| formula | symmetry | system | method | remark | result |
|---|---|---|---|---|---|
| Hf3Rh3Ni2B | P-62m | - | GGA-PBEsol | - | density of states within about 0.4 eV of the Fermi level 0.454 states/eV per atom |
| ordered V₂Mo₀.₅W₀.₅Ni | #65 | - | BEEF-vdW | - | density of states within about 0.4 eV of the Fermi level 1.227 states/eV per atom |
| MnPdAu₄Ni₆ | #25 | - | GGA-PBEsol | doubtful | density of states within about 0.4 eV of the Fermi level 1.343 states/eV per atom; spin polarisation near the Fermi level -30.35 %; energy of mixing from MnPd5Ni6 and MnAu5Ni6 in the Pmm2 structure -10.37 meV/atom |
| ordered TiNbSi₁.₂₅Ge₀.₇₅ | #6 | - | HSE06 hybrid DFT | - | density of states within about 0.4 eV of the Fermi level 0.382 states/eV per atom |
| BaMg₂Ge₂ | #139 | tin atom occupying a magnesium lattice site, 1 in every 10 substituted | MS2 | - | density of states within about 0.4 eV of the Fermi level 0.371 states/eV per atom |
| BaPdZnSb₂ | #67 | lead atom occupying an antimony lattice site (4-fold site), 1 in every 12 substituted | GGA-PBEsol | - | density of states within about 0.4 eV of the Fermi level 0.289 states/eV per atom |
| ScCoC2 | P4/nmm | - | HISS | - | density of states within about 0.4 eV of the Fermi level 0.107 states/eV per atom |
| La₂RhPt₃Si₄ | #115 | - | optB88-vdW | doubtful: the average over energy may be far from the value at the Fermi level itself, and can even change the other way | density of states within about 0.4 eV of the Fermi level 0.524 states/eV per atom |
| Mg₂Rh₅GaB₂ | #127 | lead atom occupying a gallium lattice site, 1 in every 4 substituted | rev-vdW-DF2 | - | density of states within about 0.4 eV of the Fermi level 0.274 states/eV per atom |
| HfZr₂Ni₄Ge₂Si₂ | #71 | - | r2SCAN meta-GGA | - | density of states within about 0.4 eV of the Fermi level 0.374 states/eV per atom; shear modulus (Hill average) 108.4 GPa; Young's modulus (Hill average) 269.4 GPa; energy of mixing from Zr3Ni4Ge2Si2 and Hf3Ni4Ge2Si2 in the Immm structure 13.84 meV/atom; Poisson's ratio (Hill average) 0.242; longitudinal speed of sound in a polycrystal 6.185 km/s |
| GeSiC | #119 | - | DFT-LDA | - | density of states within about 0.4 eV of the Fermi level 0.135 states/eV per atom |
| LaScZn₂ | #123 | yttrium atom occupying a lanthanum lattice site, 1 in every 8 substituted | HSE06 hybrid DFT | - | density of states within about 0.4 eV of the Fermi level 0.711 states/eV per atom |